{"compound": "SrCaCu2O4", "space_group": "No. 139", "method": "r2SCAN+U", "mean atomic volume [Å3/atom]": 12}
{"compound": "Y3Mg3RhCuAl", "space_group": "No. 174", "method": "r²SCAN", "C11 [GPa]": 89.3, "C12 [GPa]": 40.6, "C13 [GPa]": 58.8, "C33 [GPa]": 91.9, "C44 [GPa]": 45.2}
{"compound": "PtCu6Au3", "space_group": "No. 11", "method": "r²SCAN", "mean net atomic charge of Pt from Bader analysis [e]": -0.49, "mean net atomic charge of Cu from Bader analysis [e]": 0.29, "mean net atomic charge of Au from Bader analysis [e]": -0.41}
{"compound": "MgRhIn2", "space_group": "No. 63", "method": "r²SCAN", "mean atoms-in-molecules (AIM) basin volume for Mg [Å^3]": 7.2, "mean atoms-in-molecules (AIM) basin volume for Rh [Å^3]": 26.5, "mean atoms-in-molecules (AIM) basin volume for In [Å^3]": 23.2}
{"compound": "Sc4C2BiS", "space_group": "No. 187", "method": "r²SCAN", "principal EFG component Vzz at the C site [×10²¹ V/m²]": 0.43, "asymmetry parameter of the electric field gradient at C": 0.00, "principal EFG component Vzz at the Bi site [×10²¹ V/m²]": -79.9, "asymmetry parameter of the electric field gradient at Bi": 0.00, "magnitude of e²qQ/h at the Bi site [MHz]": 816, "position of the highest-frequency peak in the bismuth NQR spectrum [MHz]": 136}
{"compound": "YPd2Ge2", "space_group": "No. 139", "method": "r²SCAN", "mean atoms-in-molecules (AIM) basin volume for Y [Å^3]": 16.1, "mean atoms-in-molecules (AIM) basin volume for Pd [Å^3]": 19.2, "mean atoms-in-molecules (AIM) basin volume for Ge [Å^3]": 18.2}
{"compound": "VMnCoPt", "space_group": "No. 47", "method": "r²SCAN", "closest Mn–Pt contact distance [Å]": 2.63, "closest V–Co contact distance [Å]": 2.63}
{"compound": "HgZn2PuO6", "space_group": "No. 1", "method": "r²SCAN", "m*h (11° off [01−1]) [m₀]": 2.9, "m*h (20° off [1−1−1]) [m₀]": 8.5, "mh at 14° to [100] [m₀]": 11}